Computed values

hexagonal BN(0001) on a Nd2O3(0001) substrate
functional: r²SCAN+rVV10
ideal work of separation: 0.38 J/m²
minimum distance across the interface d_min: 3.09 Å
interfacial dipole: -0.18 eV

Pt(111) in contact with anti-CdI2-type Ta2C(01−12)
functional: r²SCAN+rVV10
interfacial spacing d: 1.72 Å

GeS(100) grown on Sc2O2S(0001)
functional: r²SCAN+rVV10 with HSE06 band edges
hole barrier from the film into the substrate: 0.63 eV
electron barrier from the substrate into the film: -0.92 eV

TaSi2 on 4H-SiC(000-1)
functional: r2SCAN meta-GGA
interfacial energy γ: 2.69 J/m²

Pd(100) on a LiNbO3(11-20) substrate
functional: r²SCAN+rVV10
minimum distance across the interface d_min: 2.04 Å
interfacial dipole: 0.31 eV

NiAl(110) in contact with cubic perovskite-type KTaO3(110)
functional: r²SCAN+rVV10
interfacial spacing d: 1.90 Å

Pd(110) on an AlAs(110) substrate
functional: r²SCAN+rVV10
remark: this method failed a lab check: work of separation
ideal work of separation: 3.21 J/m²

junction between Ag0.5Na0.5NbO3 and AgNbO3 on a (001) LaGa0.75Sc0.25O3 substrate
functional: a dielectric-dependent hybrid + spin-orbit coupling
hole barrier from the first layer into the second layer: -0.127 eV
computed Eg(first layer): 2.550 eV
computed Eg(second layer): 2.317 eV

film of Ti2AlC on AlSb(001)
functional: r²SCAN with HSE06 band edges
remark: this method failed a lab check: a barrier's change between two contacts on one III–V crystal; this method failed a lab check: a barrier's change between two nitrides or other such compounds on Si or Ge
barrier height ΦBn: 1.01 eV
barrier height ΦBp: 0.56 eV

PrOBr(001) grown on Sr3As4(110)
functional: r²SCAN+rVV10 with HSE06 band edges
remark: 4f levels left out
hole barrier from the film into the substrate: -3.09 eV
electron barrier from the substrate into the film: 1.16 eV

crystalline Mo3Ta on amorphous HfSiO4 with 2 O/nm² between them
functional: r2SCAN meta-GGA
remark: a learned potential made the glass
vacuum WF of the gate electrode with the dielectric removed: 4.710 eV
unrelaxed work of adhesion: 2.075 J/m²

cubic HfO2(110) grown on RbI(100)
functional: r²SCAN+rVV10 with HSE06 band edges
hole barrier from the film into the substrate: -1.03 eV
electron barrier from the substrate into the film: -0.20 eV